Formula	Space group	Case	Theory	Calculated direct band gap [eV]
(11-20) CdInSbS surface	R3m	d_slab = 4.4 Å	PBEsol+D3(BJ)	2.140
SrIn2P2	R-3m	(11-20) surface, 4.1 Å film	HSE06	1.666
(010) Ga3NP2 surface	Imm2	d_slab = 16.4 Å	r2SCAN	0.719
KLiZnTe2	C2/m	(100) surface, 6.0 Å film	HSE06	2.296
CdSiPAs	Cc	(010) surface, 4.1 Å film	HISS	2.039
La2NBi	P4/nmm	(100) surface, 4.8 Å film	PBEsol	0.661
SrSn2Te3	P-3m1	(11-20) surface, 11.3 Å film	HSE06	0.830
(100) KPdH surface	Cmcm	d_slab = 5.4 Å	HISS+SOC	2.111
Cu2CrS4	I-42m	two-dimensional (2D) nanosheet, 3 ML	HSE06	1.498
YScO4	Cm	(010) surface, 5.3 Å film	HISS	4.325
stannite CuZn2InS4	-	-	HISS	2.579
CaBi2S4	R-3m	two-dimensional (2D) nanosheet, 2 ML	HSE06+D3	2.057
(11-20) Y2PdAs2 surface	P6_3mc	d_slab = 8.5 Å	HISS	0.791
(001) Ba2SeTe surface	Pmmn	d_slab = 9.6 Å	HSE06	2.447
(11-20) InAl3PAs3 surface	P3m1	d_slab = 6.1 Å	r2SCAN+D3(BJ)	1.317
(001) Ca2BN2F surface	Pnma	d_slab = 9.9 Å	HSE06	3.549